According to r2SCAN, Mo substituting for Sn in fluorite-type PtSn2 [Fm-3m] (1 in 16) has a lattice constant a of 6.455 Å, a mean dopant–neighbour distance over the 4 closest atoms of 2.727 Å and a change in average atomic volume of -1.398 %.
At the r²SCAN+D3(BJ) level, substitutional Cd on the Nb site (site 1 of 2) in triclinic niobium trisulphide (1 in 8) shows a lattice constant a of 5.009 Å, a b of 6.898 Å, a lattice parameter c of 9.089 Å, a mean dopant–neighbour distance over the 8 closest atoms of 2.728 Å and a change in average atomic volume of 2.193 %.
According to r2SCAN, substitutional Pb on the Ti site in GaTi2N MAX phase (6.25% Pb) has a lattice constant a of 3.013 Å, a lattice parameter c of 13.62 Å, a mean dopant–neighbour distance over the 3 closest atoms of 2.672 Å and a change in average atomic volume of 3.930 %.
At the r2SCAN level, tetragonal Al2CuAgS4 [I-42m] shows a lattice constant a of 5.307 Å, a lattice parameter c of 11.19 Å, a mass density of 3.726 g/cc, an average nearest-neighbour interatomic distance of 2.312 Å and a shortest interatomic contact of 2.279 Å.
According to r²SCAN+D3(BJ), Mo3ReS6Se2 [Pmm2] has a lattice constant a of 3.214 Å, a b of 12.45 Å and a lattice parameter c of 5.563 Å.
According to r2SCAN, Sn substituting for Ir in CsBaIrH6 [F-43m] (1 in 8) has a lattice constant a of 8.409 Å, a mean dopant–neighbour distance over the 6 closest atoms of 1.869 Å and a change in average atomic volume of 1.134 %.
As measured, TaSe2 (P63mc) has a = 3.434 Å (4Hc). At the r²SCAN+D3(BJ) level, 4Hc-TaSe2 [P63mc] shows a lattice constant a of 3.447 Å and a lattice parameter c of 25.65 Å.
At the r2SCAN level, substitutional Ge on the Sb site in monoclinic La3SbO3 [C2/m] (16.7% Ge) shows a lattice constant a of 13.98 Å, a b of 4.064 Å, a lattice parameter c of 12.45 Å, a mean dopant–neighbour distance over the 21 closest atoms of 3.794 Å and a change in average atomic volume of -0.324 %.